Computed values

crystal	symmetry	system	method	result
monoclinic ZnCd4SeS4	Cm, monoclinic	+1.2% uniaxial strain along [010]	DFT-PBEsol	maximum first-shell bond length around selenium 2.616 angstrom; mean strain normal to the load axis -0.416 %
Pd3Nb2Se8	Pbam	-3.6% biaxial strain in the (010) plane	DFT-PBE	maximum first-shell bond length around selenium 2.646 angstrom; strain perpendicular to the (010) plane 2.182 %
monoclinic PtHfSe4	C2/m, monoclinic	-2% biaxial strain in the (100) plane	r²SCAN+rVV10	maximum first-shell bond length around selenium 2.654 angstrom; strain perpendicular to the (100) plane 1.776 %
monoclinic ordered CdS0.5Se0.5	Cm, monoclinic	+1% biaxial strain in the (100) plane	DFT-PBE	maximum first-shell bond length around selenium 2.686 angstrom; strain perpendicular to the (100) plane -1.138 %
monoclinic Ti2FeS2Se2	C2/m, monoclinic	at 20 GPa	DFT-PBEsol	maximum first-shell bond length around selenium 2.510 angstrom; relative volume change -12.01 %
orthorhombic VSe (vanadium(II) selenide)	Cmcm, orthorhombic	+1% biaxial strain in the (001) plane	DFT-PBEsol	maximum first-shell bond length around selenium 2.575 angstrom; strain perpendicular to the (001) plane -1.117 %
monoclinic In4ISe2S	Cm, monoclinic	at 1 GPa	rev-vdW-DF2	maximum first-shell bond length around selenium 2.692 angstrom; relative volume change -4.452 %
W3MoS4Se4	Pm	-0.75% uniaxial strain along [010]	PBE+D3(BJ)	maximum first-shell bond length around selenium 2.539 angstrom; mean strain normal to the load axis 0.126 %
In4Te2SeS	Fmm2	+2% biaxial strain in the (010) plane	DFT-PBEsol	maximum first-shell bond length around selenium 2.644 angstrom; strain perpendicular to the (010) plane -1.209 %
monoclinic AlGaSe3	C2/m, monoclinic	at 0.5 GPa	DFT-PBE	maximum first-shell bond length around selenium 2.641 angstrom; relative volume change -0.860 %
monoclinic GeCSe4	C2/m, monoclinic	at 3 GPa	DFT-PBEsol	maximum first-shell bond length around selenium 2.599 angstrom; relative volume change -16.26 %
monoclinic ordered InSe0.5S0.5	Pm, monoclinic	-2% uniaxial strain along [100]	PBE+D3(BJ)	maximum first-shell bond length around selenium 2.646 angstrom; mean strain normal to the load axis 0.572 %